Simulation summary

beta-beryllia, biaxially strained by +3% in the (100) plane, cell otherwise fixed by mBEEF => direction-averaged hole mass m_h (harmonic mean) 1.348 m0, optical transition energy (median) 14.90 eV, energy relative to the unstrained structure 19.66 meV per atom, mean in-plane stress (negative in compression) 14.48 GPa